Simulation summary

Calculations on NaLiTaNbO6 [R3] with DFT-HSE06 (remark: doubtful: it includes the strain energy of another functional's geometry) yield an energy of mixing from NaLiNb2O6 and NaLiTa2O6 in the R3 structure of 2.260 meV/atom.